Computed values

Ba2IrGa (Pnma, no. 62), (100) surface plane, alternate slab termination by r²SCAN => E_surf 0.35 J/m^2
ThV2Si2 (I4/mmm, no. 139), (112) surface plane by r²SCAN => WF 4.01 eV
ThRhGe (Cmcm, no. 63) by r²SCAN => ΔHf -0.98 eV/atom
LaTi2Rh (Cmcm, no. 63) by r²SCAN (remark: the magnetic order is undecided) => largest site-resolved magnetic moment 0.16 μ_B, μ_0M_s 0.00 T, absolute value of the spin polarization at EF 0.0 %, ferromagnetic stabilization energy relative to the lowest competing magnetic order -1 meV per magnetic atom
Rh6Ir4Ge (C2/m) by r²SCAN => volume per atom 13.9 Å^3/atom
IrB2 (P6_3/mmc, no. 194) by r²SCAN+rVV10 => ΔHf -0.06 eV/atom
InSiAsO6 (P312) by r²SCAN => D_calc 5.81 g/cc, decomposition energy ΔEd (compound minus competing phases) 18 meV atom⁻¹, cohesive energy 5.05 eV/atom
Cs3ScAs2 (Ibam, no. 72) by HSE06 => computed Eg^dir 1.27 eV
2H delafossite CuInO2, (10-10) surface plane, against: TiO2 by HSE06, with the vacuum from r²SCAN+rVV10 => HSE06 ionisation potential (IP) 5.86 eV, HSE06 electron affinity 4.13 eV
BaNi2Si2 (I4/mmm, no. 139), (103) surface plane, spin-unpolarized by r²SCAN+rVV10 => WF 2.89 eV
MgAlH5 (C2/c, no. 15) by r²SCAN => volume per atom 9.4 Å^3/atom
SmNiSb2 (P4/nmm, no. 129) by r²SCAN => ΔHf -0.79 eV/atom